Simulation summary

crystal & symmetry & system & method & remark & theoretical energy gap [eV] & experiment \\
\hline
In2Ga2P3As(010) surface & Cm, no. 8 & d_slab = 10.1 Å & HISS & - & 2.28 & - \\
AgCu2 & I4/mmm & (101) surface, 10.6 Å film & HSE06 hybrid DFT & - & 0.00 & - \\
BaAl2Te4 & P4/nbm, no. 125 & - & N12 & - & 1.71 & - \\
Pb4Sn2S2Te3Se & Amm2 & - & LAK & doubtful: the cells may differ in a second way, such as a distortion that only some of them made, so their differences needn't come from the stated change & 0.89 & - \\
MoGaO3 & C2/c & (010) surface, 9.1 Å film & r2SCAN+rVV10 & not the ground state; doubtful: the run may have ended in a false, metastable or unconverged electronic or spin state & 0.18 & - \\
Ag2CdSiS2Se2(110) surface & Fmm2, no. 42 & d_slab = 11.3 Å & HSE06 hybrid DFT & - & 1.81 & - \\
YbGa2Al2(100) surface & I4/mmm, no. 139 & d_slab = 8.3 Å & HSE06 hybrid DFT & - & 0.00 & - \\
MgLaSc2Pd4(11-20) surface & R-3m, no. 166 & d_slab = 11.4 Å & r2SCAN+D3(BJ)-ATM & - & 0.00 & - \\
YCuO3 & Pbcm & (010) surface, 12.1 Å film & r2SCAN+rVV10 & - & 0.79 & - \\
La3CoAl3Sn2(10-10) surface & P-62m, no. 189 & d_slab = 19.2 Å & HSE06 hybrid DFT & - & 0.00 & - \\
Ge2S3Se & - & atomically thin sheet & TASK & - & 0.82 & - \\
Au4CuGa2 & Pbam & - & DFT (PBEsol) & - & 0.00 & - \\
Zr2Sn3S7Se3 & Cm, no. 8 & atomically thin sheet, 1-layer-thick film & TM & - & 1.07 & - \\
Ti2AgAl3(11-20) surface & P3m1, no. 156 & d_slab = 7.3 Å & DFT (PBEsol) & - & 0.00 & - \\
Ca3Ag2(100) surface & P4/mbm, no. 127 & d_slab = 12.0 Å & HSE12s+SOC & - & 0.00 & - \\
PtAu3 & P-6m2 & (11-20) surface, 4.2 Å film & DFT (PBEsol) & - & 0.00 & - \\
RaRhF6(11-20) surface & R-3m, no. 166 & d_slab = 7.6 Å & r2SCAN meta-GGA & - & 0.60 & - \\
LiInTe2 & Pnnm & - & HSE06 hybrid DFT & - & 0.69 & LiInTe2 (tetragonal, I-42d): band gap = 1.5 eV (direct) \\
Rb3AuSn4 & Pmmn & (100) surface, 10.6 Å film & DFT-LDA & doubtful: the gap is so narrow that the bands may be crossed or inverted & 0.09 & - \\
BaPd2Ga(10-10) surface & P6_3/mmc, no. 194 & d_slab = 7.6 Å & HSE06 hybrid DFT & - & 0.00 & - \\
ScCoC2 & - & (100) film, about 12 Å thick, with Ir for the outermost Co & rev-vdW-DF2 & - & 0.00 & - \\
Ti3Au4Al(100) surface & I4/mmm, no. 139 & d_slab = 4.4 Å & r2SCAN meta-GGA & - & 0.00 & - \\
YScPt2 & Fm-3m, no. 225 & - & HSE06 hybrid DFT & - & 0.00 & - \\
LaRh2Si2 & I4/mmm & (100) surface, 8.2 Å film & HSE06 hybrid DFT & - & 0.00 & - \\
CaRhSi(100) surface & P4/nmm, no. 129 & d_slab = 4.1 Å & HSE06 hybrid DFT & - & 0.00 & - \\
Zr3As2 & - & (001)-cut slab, approximately 10 Å thick, with Hf on the outermost Zr sites & HSEsol & - & 0.00 & - \\
MgZnO2(100) surface & P4/nmm, no. 129 & d_slab = 9.0 Å & HSE06 hybrid DFT & - & 2.42 & Mg0.5Zn0.5O (alloy): band gap = 4.5 eV (film, metastable solid solution) \\
Ag2SiAs2 & I-42d & (110) surface, 14.4 Å film & vdW-DF3-opt2 & - & 0.84 & - \\
Bi2Sb2S3Te3 & P2/m, no. 10 & atomically thin sheet, 3-layer stack & HSE06+D3 & - & 0.47 & - \\
Fe2CoPtNi2 & P4mm, no. 99 & - & HSE06 hybrid DFT & - & 0.00 & - \\
Hf2PtSi2(100) surface & P4/mbm, no. 127 & d_slab = 6.3 Å & HSE06 hybrid DFT & - & 0.39 & - \\
BaCa3Pd(100) surface & I4mm, no. 107 & d_slab = 5.7 Å & HSE06 hybrid DFT & doubtful: the gap is so narrow that the bands may be crossed or inverted & 0.07 & - \\